According to r²SCAN, PtHfGe (space group P-62m) has an average DOS within approximately ±0.2 eV of the Fermi level of 0.335 states/eV per atom.
At the SOGGA level, the (111) surface of YbPt3 (space group Pm-3m) (7.0 Å film) (remark: doubtful) shows an average DOS within approximately ±0.2 eV of the Fermi level of 1.055 states/eV per atom.
At the DFT-LDA level, Cu2AgMg3 (space group P4/mmm) shows an average DOS within approximately ±0.2 eV of the Fermi level of 0.306 states/eV per atom.
At the HSE level, CuIr2Sc3 (space group Cmmm) shows an average DOS within approximately ±0.2 eV of the Fermi level of 0.437 states/eV per atom.
According to GGA-PBEsol, a (010)-oriented surface of Al6Cu2RuW (space group Amm2) (4.3 Å thick) (remark: doubtful) has an average DOS within approximately ±0.2 eV of the Fermi level of 0.492 states/eV per atom.
According to r²SCAN, the (101) surface of Sc3Ru2Al (space group P4/mmm) (9.2 Å film) has an average DOS within approximately ±0.2 eV of the Fermi level of 0.695 states/eV per atom.
At the r²SCAN level, the (11-20) surface of CaPtAs (space group P-6m2) (8.4 Å film) shows an average DOS within approximately ±0.2 eV of the Fermi level of 0.465 states/eV per atom.
At the r2SCAN-L level, Ga2AgPtSr (space group P4/nmm) shows an average DOS within approximately ±0.2 eV of the Fermi level of 0.520 states/eV per atom.
According to r²SCAN, the (110) surface of Ti2MoPd (space group Fm-3m) (8.8 Å film) has an average DOS within approximately ±0.2 eV of the Fermi level of 0.743 states/eV per atom.
At the GGA-PBEsol level, a (010)-oriented surface of Al3NiY (space group Pnma) (6.0 Å thick) shows an average DOS within approximately ±0.2 eV of the Fermi level of 0.687 states/eV per atom.
According to HSE, Al3Ni2CoZr3 (space group P-62m) has an average DOS within approximately ±0.2 eV of the Fermi level of 0.472 states/eV per atom.
At the r²SCAN level, a (001) film of Bi4Pt2Rh (approximately 12 Å thick, indexed in the ordered unit cell, with As on the outermost Bi sites) shows an average DOS within approximately ±0.2 eV of the Fermi level of 0.510 states/eV per atom.
According to optB88-vdW, Hf2N (dihafnium nitride) (space group Pnnm) has an average DOS within approximately ±0.2 eV of the Fermi level of 0.444 states/eV per atom.
At the HSE level, a (0001) film of Ga2Ag3 (about 11 Å thick, with tin in place of the outermost gallium) (remark: doubtful: the cells may differ in a second way, such as a distortion that only some of them made, so their differences needn't come from the stated change) shows an average DOS within approximately ±0.2 eV of the Fermi level of 0.317 states/eV per atom.
At the WC level, a (110)-oriented surface of Ga4Ru5Mn (space group P4/mmm) (8.4 Å thick) shows an average DOS within approximately ±0.2 eV of the Fermi level of 1.023 states/eV per atom, a spin polarisation near the Fermi level of 10.36 % and a largest single-site spin moment (m_max) of 3.548 μB.
At the GGA-PBEsol level, a (11-20) film of Nb2Ta2C3 (film thickness ~8 Å, plane indexed on the ordered lattice) shows an average DOS within approximately ±0.2 eV of the Fermi level of 0.593 states/eV per atom.
According to PBEsol+SOC, the (110) surface of RuCo2Al (space group Fm-3m) (4.1 Å film) has an average DOS within approximately ±0.2 eV of the Fermi level of 1.176 states/eV per atom, a largest single-site spin moment (m_max) of 1.085 μB and a magnitude of the largest atomic orbital magnetic moment of 0.088 μB.
At the DFT-LDA level, a (100)-oriented surface of NiHfGe2 (space group Pmn21) (3.9 Å thick) shows an average DOS within approximately ±0.2 eV of the Fermi level of 0.519 states/eV per atom.
According to vdW-DF-cx, a (101)-oriented surface of CuCo2Ti2 (space group P4/mbm) (10.5 Å thick) has an average DOS within approximately ±0.2 eV of the Fermi level of 0.757 states/eV per atom.
According to GGA-PBEsol, the (101) surface of CsRh2As2 (space group I4/mmm) (11.5 Å film) has an average DOS within approximately ±0.2 eV of the Fermi level of 0.483 states/eV per atom.
At the DFT-LDA level, a (11-20)-oriented surface of Al2CuNi3Hf2 (space group P3m1) (10.2 Å thick) shows an average DOS within approximately ±0.2 eV of the Fermi level of 0.727 states/eV per atom.
At the DFT-LDA level, Zr5Mo (space group P4/mmm) shows an average DOS within approximately ±0.2 eV of the Fermi level of 1.625 states/eV per atom.
According to HSEsol, a sheet of SnNbHfS6 (space group P312) (1-layer-thick film) has an average DOS within approximately ±0.2 eV of the Fermi level of 0.146 states/eV per atom.
According to LDA+SOC, a (100)-oriented surface of IrMgGe (space group P4/nmm) (12.2 Å thick) has an average DOS within approximately ±0.2 eV of the Fermi level of 0.502 states/eV per atom.